| Formula | Space group | Case | Functional | Remark | net magnetic moment μ [μB per atom] | observed |
|---|---|---|---|---|---|---|
| Pt4Ag | - | (101) film, ~10 Å slab cut parallel to {531} of the cubic parent structure, with Rh occupying the outermost Pt sites | PBEsol | doubtful | 0.04 | - |
| MnAu6CdAg | Cm, No. 8 | - | r2SCAN | - | 0.49 | - |
| FeCoNi4 | Pm, No. 6 | - | AM05 | - | 1.13 | - |
| Eu2PBr(10-10) surface | R-3m, No. 166 | thickness t = 6.1 Å | HSEsol | - | 3.50 | - |
| HoAgTe2(100) surface | P-42_1m, No. 113 | thickness t = 3.5 Å | r2SCAN | - | 0.98 | - |
| inverse Heusler Fe2CoGe(110) surface | - | thickness t = 4.0 Å | r²SCAN+rVV10 | - | 1.87 | - |
| Mg4CuO5 | I4/mmm | (110) surface, 8.4 Å film | LDA | - | 0.05 | - |
| RbMoPO5Cl(100) surface | P4/nmm, No. 129 | thickness t = 12.9 Å | PBEsol | - | 0.11 | - |
| La2CoCuO6(11-20) surface | R-3, No. 148 | thickness t = 5.5 Å | r²SCAN+rVV10 | - | 0.22 | - |
| La3MnFeSb3O14 | R-3m, No. 166 | - | BEEF-vdW | - | 0.41 | - |
| Fe4Al3 | - | (001) film, about 10 Å thick ({100} on the underlying cubic axes), with In for the outermost Al | AM05 | - | 1.21 | - |
| V2FePt3(010) surface | Cmmm, No. 65 | thickness t = 17.0 Å | r2SCAN | not the ground state; doubtful | 0.63 | - |
| NbMnRuIr(110) surface | F-43m, No. 216 | thickness t = 6.5 Å | vdW-DF | - | 0.95 | - |
| VPd2Au(11-20) surface | R3m, No. 160 | thickness t = 5.5 Å | PBEsol | - | 0.08 | - |
| InFeTa2O8 | Cm, No. 8 | - | OFR2 | - | 0.42 | - |
| TiCo8(101) surface | I4/mmm, No. 139 | thickness t = 9.5 Å | r2SCAN | doubtful | 1.44 | - |
| LiCeCu2P2 | - | (11-20) film, approximately 8 Å thick, with Y on the outermost Ce sites | HSE06 | - | 0.08 | - |
| RbEuS2 | R-3m | (11-20) surface, 6.2 Å film | HSE06 | - | 1.50 | - |
| TiV6Mn2(100) surface | C2/m, No. 12 | thickness t = 4.4 Å | r²SCAN+rVV10 | doubtful | 1.46 | - |
| Fe5Al4Si(101) surface | P4/mmm, No. 123 | thickness t = 5.5 Å | r2SCAN | - | 0.72 | - |
| Fe2CoNi2(10-11) surface | R-3m, No. 166 | thickness t = 6.4 Å | r²SCAN+rVV10 | - | 1.83 | - |
| OsHBr6 | C2/m, No. 12 | - | r²SCAN+D3(BJ) | - | 0.38 | - |
| GdS2 | P2_1/c, No. 14 | - | HISS | - | 2.33 | - |
| CoPt6Ni5(010) surface | Cmmm, No. 65 | thickness t = 5.7 Å | PBEsol | - | 0.65 | - |
| ThCr2Si2-type LaCo2P2 | I4/mmm, No. 139 | - | LDA | - | 0.19 | saturation moment per atom = 0.156 μB (tetragonal, magnetic measurement) |
| DyTlSe2 | R-3m, No. 166 | - | PBEsol+SOC | - | 1.20 | - |
| BaFe2H6(10-11) surface | P6/mmm, No. 191 | thickness t = 12.3 Å | HSE06 | - | 0.61 | - |
| MgMnP(100) surface | P4/nmm, No. 129 | thickness t = 3.7 Å | LDA | - | 1.25 | - |
| FeCo2Pt | P4mm | - | r2SCAN | - | 1.75 | - |
| HfVS2Se2 | Pm, No. 6 | sheet, 2-layer-thick film | LDA | - | 0.17 | - |
| CoCu4 | - | (0001) film, approx. thickness: 10 Å, orientation: {111} (parent cubic basis) | HSE06 | - | 0.40 | - |
| Ca2CoNiO2 | I-42m, No. 121 | - | BLYP | - | 0.17 | - |